First-principles data

tetragonal LiMg$_2$AlS$_4$ (I-4, No. 82) (temperature: 300) was studied in Boltzmann equation in PET-MAD, on a structure that the potential relaxed and DFT didn't, where its direction-averaged lattice thermal conductivity at 300 K from the phonon BTE with a machine-learning interatomic potential equals 19.55 W/(m·K), its κ$_L$ along the highest-κ$_L$ direction (BTE, MLIP, 300 K) equals 20.40 W/(m·K), its lattice thermal conductivity along the least conductive direction at 300 K (BTE, machine-learned potential) equals 17.84 W/(m·K), its ratio of largest to smallest principal lattice thermal conductivity at 300 K from the phonon Boltzmann equation with a machine-learnt potential equals 1.14, its isotopically pure mean κ$_L$ at 300 K (MLIP, BTE) equals 20.09 W/(m·K) and its average phonon linewidth-to-frequency ratio at 300 K from the Boltzmann transport equation with a machine-learned interatomic potential equals 0.66 %. Within Boltzmann equation in PET-MAD, on a structure that the potential relaxed and DFT didn't, tetragonal MoFe$_2$Si$_5$ (P-4n2, No. 118) (temperature: 300) is found to have a direction-averaged lattice thermal conductivity at 300 K from the phonon BTE with a machine-learning interatomic potential of 2.07 W/(m·K), a κ$_L$ along the highest-κ$_L$ direction (BTE, MLIP, 300 K) of 2.12 W/(m·K), a lattice thermal conductivity along the least conductive direction at 300 K (BTE, machine-learned potential) of 1.97 W/(m·K), a ratio of largest to smallest principal lattice thermal conductivity at 300 K from the phonon Boltzmann equation with a machine-learnt potential of 1.08, an isotopically pure mean κ$_L$ at 300 K (MLIP, BTE) of 2.08 W/(m·K) and an average phonon linewidth-to-frequency ratio at 300 K from the Boltzmann transport equation with a machine-learned interatomic potential of 3.00 %.